When cubic Cu$_{7}$As (Fm-3m) is calculated with DFT-r2SCAN, the mean atomic volume is 12.1 A^3/atom.